{"formula": "Cr2K3RbO8", "sg": "P-3m1", "xc": "r2SCAN", "formation energy from the elements [eV atom⁻¹]": -2.09}
{"formula": "PdRbHBr6", "sg": "P-1", "xc": "r2SCAN+rVV10", "E_above_hull [meV atom⁻¹]": 56, "energy of cohesion [eV atom⁻¹]": 2.49, "mass density [g/cm³]": 4.22}
{"formula": "Y3CeCs3Se8", "sg": "R-3m", "xc": "r2SCAN+rVV10", "minimum cerium–selenium bond distance d_min [Å]": 2.87, "minimum yttrium–selenium bond distance d_min [Å]": 2.87, "minimum cesium–selenium bond distance d_min [Å]": 3.59}
{"formula": "TiTlK2Cl6", "sg": "P-1", "xc": "r2SCAN+U+rVV10", "formation energy from the elements [eV atom⁻¹]": -1.89}
{"formula": "Mg5Sr2As3N2", "sg": "I4/mmm", "xc": "r2SCAN", "minimum magnesium–nitrogen bond distance d_min [Å]": 2.06, "minimum strontium–nitrogen bond distance d_min [Å]": 2.66, "minimum magnesium–arsenic bond distance d_min [Å]": 2.93}
{"formula": "C17H23NO4", "sg": "P1", "xc": "r2SCAN+rVV10", "E_above_hull [meV atom⁻¹]": 204, "energy of cohesion [eV atom⁻¹]": 4.67, "mass density [g/cm³]": 1.42}
{"formula": "LaMgAu4Al2", "sg": "R-3m", "xc": "r2SCAN", "size of the Mg NMR quadrupolar coupling CQ [MHz]": 2.67, "highest pure quadrupole resonance frequency of magnesium [MHz]": 0.801, "EFG Vzz (Al) [×10²¹ V/m²]": 0.86, "Al-site field-gradient asymmetry parameter": 0.00, "size of the Al NMR quadrupolar coupling CQ [MHz]": 3.04, "highest pure quadrupole resonance frequency of aluminum [MHz]": 0.913}
{"formula": "Ca2Cr2O7", "sg": "C2/m", "xc": "r2SCAN+U", "maximum integrated spin magnetization within an atomic sphere [μ_B]": 0.80}